DFT results

Calculations on the Tl$_4$ZrTe$_4$(110) surface (C2/m) (12.1 Å thin film) with PBEsol yield a surface energy of 0.33 J/m².

With r2SCAN+D3(BJ), we obtain for a neutral missing selenium atom (VSe) (site 1 of 9) in Pt$_5$SSe$_9$ (P3m1) (simulation box of 45 atoms) a mean outward shift of the defect site's first shell of neighbours of -0.009 Å and a largest shift of a host atom of 0.141 Å.

Calculations on a substitutional arsenic impurity at the selenium site (AsSe) (site 2 of 3) in Pb$_7$S$_4$Se$_3$ (P1) (site fraction 1/6) with PBEsol yield a lattice constant a of 4.228 Å, a lattice constant b of 4.228 Å, a lattice constant c of 21.09 Å, a mean distance from the doped site to its 6 nearest neighbours of 2.992 Å and a change in volume per atom of -0.832 %.

Calculations on Cr$_2$RhN (P$\bar{6}$m2) with r2SCAN yield a lattice constant a of 2.664 Å and a lattice constant c of 6.727 Å.

With r2SCAN, we obtain for In$_3$AlN$_4$ (Pmn2$_1$) a lattice constant a of 3.418 Å, a lattice constant b of 12.08 Å and a lattice constant c of 5.479 Å.

Calculations on the (101) surface of CaHf4Zn5 (P4/mmm) (13.0 Å film) with r2SCAN-L (remark: doubtful: it includes the strain energy of another functional's geometry) yield a surface energy of 1.69 J/m².

Calculations on a substitutional indium impurity at the silver site (InAg) in Pt$_9$AgCu$_2$ (P4/mmm) (site fraction 1/4) with r2SCAN yield a substitution energy of -1.59 eV.

Calculations on Cd$_5$Zn$_2$Se$_7$ (R3m) with HSE06 yield a lattice constant a of 7.359 Å, a lattice constant b of 4.249 Å and a lattice constant c of 24.56 Å.

Calculations on Ti$_2$Pt$_2$Pd (P4/mbm) with r2SCAN yield a volume of 16.0 Å³ per atom.

With r2SCAN, we obtain for D019 Co$_3$Pt (P6$_3$/mmc) a density of states within about 0.2 eV of the Fermi level of 0.560 states/eV per atom, a spin polarisation near the Fermi level of -53.45 % and a largest spin moment on one atom of 2.019 μB.

With BEEF-vdW, we obtain for the Hf$_5$C$_4$N(100) surface (C2/m) (9.4 Å thin film) (remark: doubtful: it includes the strain energy of another functional's geometry) a surface energy of 4.13 J/m².

With TM, we obtain for the (100) surface of InGa2Sn (P4/nmm) (9.8 Å film) (remark: doubtful: it includes the strain energy of another functional's geometry) a surface energy of 0.59 J/m².

Calculations on a neutral missing iron atom (VFe) in FePtNi$_2$ (I4/mmm) (simulation box of 32 atoms) with r2SCAN yield a density of states within about 0.4 eV of the Fermi level of 0.754 states/eV per atom, a spin polarisation near the Fermi level of -63.47 %, a net spin moment of the cell of 37.6 μB and a largest spin moment on one atom of 3.286 μB.

With r2SCAN+D3(BJ), we obtain for Cl substituting for S in AgBiSBr2 (Cmcm) (1 in 6) a lattice constant a of 4.226 Å, a lattice constant b of 13.65 Å, a lattice constant c of 9.147 Å, a mean distance from the doped site to its 4 nearest neighbours of 2.826 Å and a change in volume per atom of 1.701 %.

Calculations on a neutral missing indium atom (VIn) in InAl$_3$P$_3$As (C2) (48-atom simulation cell, with respect to the elemental phases) with MACE-MPA-0 (machine-learned potential) yield a formation energy of 2.00 eV.

Calculations on La$_2$Ir$_3$RhSi$_4$ (C222) with LDA yield a density of states within about 0.4 eV of the Fermi level of 0.439 states/eV per atom.